Simulation summary

K4H2ClBr in P2/m, -3% biaxial strain in the (001) plane by PBEsol+D3 => E_strained − E_unstrained 3.988 meV/atom, average of the two in-plane principal stresses (tension taken as positive) -0.810 GPa
MgHfAg4 in Cmmm by r2SCAN => volume 18 Å³ per atom
SiGe in P63mc, +0.5% biaxial strain in the (10-10) plane by Tersoff (force field) => volume 21 Å³ per atom
ordered In0.75Al0.25N in R-3m by LDA => volume 11 Å³ per atom
ZnLaPt in P4/nmm by PBEsol => volume 21 Å³ per atom
BaMgIn3 in I-4m2, +1% biaxial strain parallel to (001) by PBEsol+D3(BJ) => density of states N(E) averaged over approximately E_F ± 0.2 eV 0.326 states/eV per atom, E_strained − E_unstrained 1.205 meV/atom, average of the two in-plane principal stresses (tension taken as positive) 0.765 GPa
Al4AsSb3 in Pmm2 by HSE06 => ΔE_f -0.4 eV atom⁻¹
B19 MoRh in Pmma, +2.4% uniaxial strain along [010], other dimensions held by PET-OMAD-S (machine-learned potential) (remark: without LO-TO splitting) => highest optical phonon frequency at Γ 208 cm^-1